First-principles data

DFT (PBEsol) gives InGeP in R3m, #160 (remark: without LO-TO splitting) a highest Γ-point phonon frequency of 306 cm⁻¹.